DFT results

With r2SCAN meta-GGA, we obtain for Ca$_3$GeO (100) in Pnma, no. 62 (terminated by Ca over CaGeO, from the bulk band edges) (remark: The ionisation energy lies outside the usual range, so it may be wrong) an electron affinity (EA) of 1.32 eV. With r2SCAN with HSE06 band edges, we obtain for $\mathrm{Cr_{Si}}$ in 4H-silicon carbide (2b site (1/3, 2/3, 0.25)) a number of unpaired electrons in the +2 charge state of 0.00, a number of unpaired electrons in the +1 charge state of 1, a number of unpaired electrons in the 0 charge state of 2 and a number of unpaired electrons in the -1 charge state of 3. With r2SCAN+rVV10 with HSE06 band edges, we obtain for interstitial S in HgCdS2 in Pmn21 (in the growth that favours it most) (remark: further charges may be stable) a ΔE$_f$(q = +4) with the Fermi energy at the VBM of 0.71 eV, a ΔE$_f$(q = +3) with the Fermi energy at the VBM of 0.25 eV, a ΔE$_f$(q = +2) with the Fermi energy at the VBM of 0.47 eV, a ΔE$_f$(q = +1) with the Fermi energy at the VBM of 0.69 eV and a ΔE$_f$(q = 0) with the Fermi energy at the VBM of 1.24 eV. Calculations on NaH$_2$AsO$_4$·H$_2$O (100) in P2$_1$/m, no. 11 (terminated by a half-occupied layer of Na over 2 O, from the bulk band edges) with r2SCAN+rVV10 yield an ionisation energy of 6.74 eV. With r2SCAN with HSE06 band edges, we obtain for $\mathrm{La_{Sr}}$ in BaSr$_2$O$_3$ in Immm, no. 71 (at the chemical potential limit most favorable to the defect) a defect formation energy at mid-gap of -1.45 eV. With r2SCAN with HSE06 band edges, we obtain for $\mathrm{Hg_{Cu}}$ in CuHg$_2$BS$_4$ in I$\bar{4}$, no. 82 (at the chemical potential limit most favorable to the defect) (remark: further charges may be stable) a defect formation energy at mid-gap of 0.45 eV. Calculations on the ($\mathrm{V_{O}}$ + $\mathrm{N_{O}}$) complex in anatase titanium dioxide in I4$_1$/amd, no. 141 with HSE06 hybrid DFT (remark: N_O–v_O(+1) is lower with its parts further apart; a level of N_O–v_O may be missing) yield a binding energy E$_b$ for Fermi energy at the conduction band edge (> 0 is attractive) of 0.15 eV and a binding energy E$_b$ for neutral defects (> 0 is attractive) of 2.12 eV. Calculations on the ($\mathrm{V_{O}}$ + $\mathrm{F_{O}}$) complex in rutile tin dioxide in P4$_2$/mnm, no. 136 with HSE06 hybrid DFT yield a binding energy E$_b$ for Fermi energy at the valence band edge (> 0 is attractive) of -0.55 eV, a binding energy E$_b$ for Fermi energy at mid-gap (> 0 is attractive) of -0.55 eV, a binding energy E$_b$ for Fermi energy at the conduction band edge (> 0 is attractive) of 0.36 eV and a binding energy E$_b$ for neutral defects (> 0 is attractive) of 0.36 eV. With r2SCAN with HSE06 band edges, we obtain for $\mathrm{V_{N}}$ in InAl$_3$N$_4$ in Cm, no. 8 (crystallographic site 2a located at 0.42, 0, 0.73) (remark: further charges may be stable) a (2+/+) defect level above the top of the valence band of 0.13 eV, a (2+/+) defect level below the bottom of the conduction band of 3.37 eV, a (+/0) defect level above the top of the valence band of 3.46 eV and a (+/0) defect level below the bottom of the conduction band of 0.04 eV. Calculations on migration of the Ag interstitial in BaSr$_2$Ag$_4$ in Immm, no. 71 (path: the easiest) with r2SCAN on a learned potential's paths yield a diffusion barrier of 0.21 eV. Calculations on $\mathrm{H_{i}}$ in Ga$_2$GeSe in I$\bar{4}$2d, no. 122 (at the chemical potential limit most favorable to the defect) with r2SCAN with HSE06 band edges yield a defect formation energy at mid-gap of 1.48 eV. Calculations on $\mathrm{Ga_{i}}$ in RbGaCr$_2$O$_8$ in C2/m, no. 12 with HSE06 hybrid DFT yield a (3+/2+) defect level above the top of the valence band of 0.53 eV and a (3+/2+) defect level below the bottom of the conduction band of 3.23 eV.